According to HISS, an Si2=N• dangling bond near the Si<sub>3</sub>N<sub>4</sub>/polar GaN interfaces (1.8 Å into the amorphous Si3N4 from interface 2, the N face, (000-1), of GaN against Si3N4, total charge 0, reaction: among the atoms of N• + H2, a step that breaks N-H and N-H and forms N-H) (remark: one path at one site in one model; an end point may not be fully relaxed; not checked against measurements) has a ΔE of reaction, isolated reactants to isolated products of -0.26 eV.

At the HSE06 hybrid DFT level, Si dangling bond with two N and one O back bonds near the Si(001)/Si<sub>2</sub>N<sub>2</sub>O interface (3.5 Å into the amorphous Si2N2O from interface 1, total charge 0, reaction: Si• + HCl → Si-Cl + H) (remark: one path at one site in one model; an end point may not be fully relaxed; not checked against measurements) shows a ΔE of reaction, isolated reactants to isolated products of 1.01 eV.

According to HISS, an In dangling bond (backed by two P and one O) near the interface of Al2O3 on In-terminated InP(001) (0.4 Å into the InP from interface 2, the lower cation-terminated (001) face of InP against Al2O3, total charge 0, reaction: among the atoms of In• + HF, a step that breaks In-O, In-O, Al-O and O-H and forms In-O, In-O, In-O and O-H) (remark: one path at one site in one model; not checked against measurements) has a ΔE of reaction, isolated reactants to isolated products of 0.74 eV.

According to r2SCAN+rVV10, a Ga dangling-bond centre with two As and one O neighbours near the interface of Al<sub>2</sub>O<sub>3</sub> and cation-terminated In<sub>0.5</sub>Ga<sub>0.5</sub>As(001) (0.5 Å into the In0.5Ga0.5As from interface 2, the lower cation-terminated (001) face of In0.5Ga0.5As against Al2O3, total charge 0, reaction: among the atoms of Ga• + HF, a step that breaks In-As, In-F, Al-O and O-H and forms Ga-F, In-H and Al-F) (remark: one path at one site in one model; not checked against measurements) has a ΔE of reaction, isolated reactants to isolated products of 0.33 eV.

At the HISS level, a threefold-coordinated Ga atom with one dangling bond and three N neighbours, near the interface between Si<sub>3</sub>N<sub>4</sub> and the polar faces of Al<sub>0.25</sub>Ga<sub>0.75</sub>N (0.6 Å into the Al0.25Ga0.75N from interface 1, the metal face, (0001), of Al0.25Ga0.75N against Si3N4, total charge 0, reaction: among the atoms of Ga• + HF, a step that breaks Al-H and N-H and forms H-H) (remark: one path at one site in one model; a carrier stays in the bands, so the reacting atoms have another charge; not checked against measurements) shows a ΔE of reaction, isolated reactants to isolated products of -0.38 eV.

At the HISS level, a near-interface N-Si2 dangling bond in the Si<sub>3</sub>N<sub>4</sub>/Si(001) system (3.3 Å into the amorphous Si3N4 from interface 1, total charge 0, reaction: N• + H2 → N-H + H) (remark: one path at one site in one model; the bonds that change differ from those named; an end point may not be fully relaxed; not checked against measurements) shows a ΔE of reaction, isolated reactants to isolated products of -0.04 eV.